Calculations on Ni3RhPt12 (P4/mmm) with r2SCAN + SOC yield an anisotropy constant K of -1.91 MJ/m³ and an anisotropy energy E<sub>ani</sub> of -0.69 meV per magnetic atom.
Calculations on NiIr4 (I4/m) with r2SCAN + SOC yield an anisotropy constant K of -3.40 MJ/m³ and an anisotropy energy E<sub>ani</sub> of -1.4 meV per magnetic atom.
With r2SCAN + SOC, we obtain for HfMnPt<sub>6</sub> (P4/mmm, No. 123) an anisotropy constant K of -1.69 MJ/m³.
With r2SCAN + SOC, we obtain for NaLi<sub>3</sub>MnN<sub>3</sub> (R-3, No. 148) an anisotropy constant K of 0.0095 MJ/m³ and an anisotropy energy E<sub>ani</sub> of 0.0051 meV per magnetic atom.
With r2SCAN + SOC, we obtain for Rb<sub>2</sub>TcI<sub>2</sub>Br<sub>4</sub> (C2/m, No. 12) an anisotropy constant K of 0.0013 MJ/m³ and an anisotropy energy E<sub>ani</sub> of 0.0026 meV per magnetic atom.
Calculations on VZn (P4/mmm) with r2SCAN + SOC yield an anisotropy constant K of 0.045 MJ/m³ and an anisotropy energy E<sub>ani</sub> of 0.0077 meV per magnetic atom.
Calculations on Fe<sub>2</sub>Ir<sub>9</sub>Zn (P4/mmm, No. 123) with r2SCAN + SOC yield an anisotropy constant K of 4.96 MJ/m³ and an anisotropy energy E<sub>ani</sub> of 2.6 meV per magnetic atom.
Calculations on Co<sub>2</sub>Ni<sub>6</sub>Ir (C2/m, No. 12) with r2SCAN + SOC yield an anisotropy constant K of 2.70 MJ/m³, an anisotropy energy E<sub>ani</sub> of 0.21 meV per magnetic atom, a μ₀H_K of 6.3 T, a hardness parameter κ of 1.71 and a theoretical maximum energy product of 229 kJ/m³.